Calculated properties

Compound; Space group; System; Functional; Remark; Result
CoP2; P2_1/c, No. 14; (1 0 0) surface plane; band alignment (HSE06, as a correction to r2SCAN+rVV10); -; "CBM energy above the H⁺/H₂ level at pH 7 (HSE06) -0.58 eV; VBM offset below the O₂/H₂O redox level at pH 7 (HSE06) 0.11 eV; limiting overpotential available for splitting neutral water on the most stable crystal face at the HSE06 level -0.58 eV"
CdLi2MgP2; P-4m2, No. 115; (1 0 0) surface plane; band alignment (HSE06, as a correction to r2SCAN+rVV10); about 0.5 eV less on a face of like energy; CBM energy above the H⁺/H₂ level at pH 7 (HSE06) 1.47 eV
BaSn2O3; C2/c; (111) surface; band alignment (HSE06, as a correction to r2SCAN+rVV10); -; "CBM energy above the H⁺/H₂ level at pH 7 (HSE06) 1.71 eV; VBM offset below the O₂/H₂O redox level at pH 7 (HSE06) -1.30 eV; limiting overpotential available for splitting neutral water on the most stable crystal face at the HSE06 level -1.30 eV"
As2CuGa3Te2; P-4m2, No. 115; (1 1 4) surface plane, against: water; band alignment (HSE06, as a correction to r2SCAN+rVV10); -; "CBM energy above the H⁺/H₂ level at pH 7 (HSE06) 0.11 eV; VBM offset below the O₂/H₂O redox level at pH 7 (HSE06) -0.26 eV; limiting driving force for water splitting at pH 7 (HSE06) -0.26 eV"
γ-CuBr; F-43m; (110) surface; band alignment (HSE06, as a correction to r2SCAN+rVV10); -; "CBM energy above the H⁺/H₂ level at pH 7 (HSE06) 0.03 eV; VBM offset below the O₂/H₂O redox level at pH 7 (HSE06) 0.96 eV; limiting overpotential available for splitting neutral water on the most stable crystal face at the HSE06 level 0.03 eV"
CdGeO3 ilmenite; R-3; (0001) surface; band alignment (HSE06, as a correction to r2SCAN+rVV10); -; "CBM energy above the H⁺/H₂ level at pH 7 (HSE06) 1.00 eV; VBM offset below the O₂/H₂O redox level at pH 7 (HSE06) 1.21 eV; limiting overpotential available for splitting neutral water on the most stable crystal face at the HSE06 level 1.00 eV"
AsOYZn; P4/nmm, No. 129; (1 0 2) surface plane; band alignment (HSE06, as a correction to r2SCAN+rVV10); -; "CBM energy above the H⁺/H₂ level at pH 7 (HSE06) 1.48 eV; VBM offset below the O₂/H₂O redox level at pH 7 (HSE06) -0.87 eV; limiting overpotential available for splitting neutral water on the most stable crystal face at the HSE06 level -0.87 eV"
B3 BeTe; -; (1 1 0) surface plane, atoms: as cut, against: water; band alignment (HSE06, as a correction to r2SCAN+rVV10); -; "CBM energy above the H⁺/H₂ level at pH 7 (HSE06) 1.44 eV; VBM offset below the O₂/H₂O redox level at pH 7 (HSE06) -0.01 eV; limiting driving force for water splitting at pH 7 (HSE06) -0.01 eV"
Ag2HgSiTe4; I-42m, No. 121; (0 0 1) surface plane; band alignment (HSE06, as a correction to r2SCAN+rVV10); about 0.5 eV less on a face of like energy; CBM energy above the H⁺/H₂ level at pH 7 (HSE06) -0.08 eV
alpha-SnSe; Pnma; (100) surface, against: water; band alignment (HSE06, as a correction to r2SCAN+rVV10); -; "CBM energy above the H⁺/H₂ level at pH 7 (HSE06) 0.38 eV; VBM offset below the O₂/H₂O redox level at pH 7 (HSE06) -0.56 eV; limiting driving force for water splitting at pH 7 (HSE06) -0.56 eV"
chalcopyrite CuGaTe2; I-42d; (110) surface; band alignment (HSE06, as a correction to r2SCAN+rVV10); -; "CBM energy above the H⁺/H₂ level at pH 7 (HSE06) 0.49 eV; VBM offset below the O₂/H₂O redox level at pH 7 (HSE06) -0.14 eV; limiting overpotential available for splitting neutral water on the most stable crystal face at the HSE06 level -0.14 eV"
BiBrCdSe2; Pnma, No. 62; (1 0 1) surface plane; band alignment (HSE06, as a correction to r2SCAN+rVV10); -; "CBM energy above the H⁺/H₂ level at pH 7 (HSE06) -0.26 eV; VBM offset below the O₂/H₂O redox level at pH 7 (HSE06) 1.23 eV; limiting overpotential available for splitting neutral water on the most stable crystal face at the HSE06 level -0.26 eV"
Cu2Al2TeS3; C2; (001) surface; band alignment (HSE06, as a correction to r2SCAN+rVV10); -; "CBM energy above the H⁺/H₂ level at pH 7 (HSE06) 0.34 eV; VBM offset below the O₂/H₂O redox level at pH 7 (HSE06) 0.81 eV; limiting overpotential available for splitting neutral water on the most stable crystal face at the HSE06 level 0.34 eV"
CaNb2O6; Pbcn, No. 60; (0 1 0) surface plane; band alignment (HSE06, as a correction to r2SCAN+rVV10); about 0.6 eV more on a face of like energy; "CBM energy above the H⁺/H₂ level at pH 7 (HSE06) 0.65 eV; limiting overpotential available for splitting neutral water on the most stable crystal face at the HSE06 level 0.65 eV"
zinc-blende MgTe; -; (1 1 0) surface plane; band alignment (HSE06, as a correction to r2SCAN+rVV10); -; "CBM energy above the H⁺/H₂ level at pH 7 (HSE06) 0.99 eV; VBM offset below the O₂/H₂O redox level at pH 7 (HSE06) 1.11 eV; limiting overpotential available for splitting neutral water on the most stable crystal face at the HSE06 level 0.99 eV"
AsCd2Cl2; P2_1/c, No. 14; (1 1 -1) surface plane; band alignment (HSE06, as a correction to r2SCAN+rVV10); about 0.6 eV more on a face of like energy; CBM energy above the H⁺/H₂ level at pH 7 (HSE06) 0.13 eV
BeCu2SnTe4; I-4, No. 82; (1 0 0) surface plane; band alignment (HSE06, as a correction to r2SCAN+rVV10); a learned potential puts a cut that couldn't be used 0.11 J/m² lower; "CBM energy above the H⁺/H₂ level at pH 7 (HSE06) -0.55 eV; VBM offset below the O₂/H₂O redox level at pH 7 (HSE06) 0.08 eV; limiting overpotential available for splitting neutral water on the most stable crystal face at the HSE06 level -0.55 eV"
As2Cd; I4_122, No. 98; (1 1 0) surface plane; band alignment (HSE06, as a correction to r2SCAN+rVV10); about 0.7 eV less on a face of like energy; CBM energy above the H⁺/H₂ level at pH 7 (HSE06) 0.45 eV
AlAs4In3; P-43m, No. 215; (1 1 0) surface plane; band alignment (HSE06, as a correction to r2SCAN+rVV10); -; "CBM energy above the H⁺/H₂ level at pH 7 (HSE06) -0.14 eV; VBM offset below the O₂/H₂O redox level at pH 7 (HSE06) 0.14 eV; limiting overpotential available for splitting neutral water on the most stable crystal face at the HSE06 level -0.14 eV"
AgP3Si2; Cc, No. 9; (0 1 0) surface plane, against: water; band alignment (HSE06, as a correction to r2SCAN+rVV10); -; "CBM energy above the H⁺/H₂ level at pH 7 (HSE06) -0.29 eV; VBM offset below the O₂/H₂O redox level at pH 7 (HSE06) -0.07 eV; limiting driving force for water splitting at pH 7 (HSE06) -0.29 eV"
beta-As2Te3; -; (0001) surface plane, against: water; band alignment (HSE06, as a correction to r2SCAN+rVV10); -; "CBM energy above the H⁺/H₂ level at pH 7 (HSE06) -0.13 eV; VBM offset below the O₂/H₂O redox level at pH 7 (HSE06) -0.81 eV; limiting overpotential available for splitting neutral water on the most stable crystal face at the HSE06 level -0.81 eV"
K2O3Sn2; R-3m, No. 166; (0001) surface plane; band alignment (HSE06, as a correction to r2SCAN+rVV10); the crystal distorts in a learned potential; "CBM energy above the H⁺/H₂ level at pH 7 (HSE06) 2.89 eV; VBM offset below the O₂/H₂O redox level at pH 7 (HSE06) -2.58 eV; limiting overpotential available for splitting neutral water on the most stable crystal face at the HSE06 level -2.58 eV"
LiAgInF5; C2/c; (011) surface; band alignment (HSE06, as a correction to r2SCAN+rVV10); a learned potential puts a cut that couldn't be used 0.12 J/m² lower; "CBM energy above the H⁺/H₂ level at pH 7 (HSE06) -0.11 eV; VBM offset below the O₂/H₂O redox level at pH 7 (HSE06) 2.91 eV; limiting overpotential available for splitting neutral water on the most stable crystal face at the HSE06 level -0.11 eV"
Li2ZnGeO4; Pc; (010) surface; band alignment (HSE06, as a correction to r2SCAN+rVV10); -; "CBM energy above the H⁺/H₂ level at pH 7 (HSE06) 1.52 eV; VBM offset below the O₂/H₂O redox level at pH 7 (HSE06) 2.33 eV; limiting overpotential available for splitting neutral water on the most stable crystal face at the HSE06 level 1.52 eV"
Ca2O8Ti3; C2/m, No. 12; (1 0 0) surface plane, atoms: as cut, against: water; band alignment (HSE06, as a correction to r2SCAN+rVV10); -; "CBM energy above the H⁺/H₂ level at pH 7 (HSE06) 5.85 eV; VBM offset below the O₂/H₂O redox level at pH 7 (HSE06) -2.66 eV; limiting driving force for water splitting at pH 7 (HSE06) -2.66 eV"
AlO6Ta2; P4_2/mnm, No. 136; (1 1 0) surface plane, against: water; band alignment (HSE06, as a correction to r2SCAN); -; "CBM energy above the H⁺/H₂ level at pH 7 (HSE06) 0.84 eV; VBM offset below the O₂/H₂O redox level at pH 7 (HSE06) -0.60 eV; limiting driving force for water splitting at pH 7 (HSE06) -0.60 eV"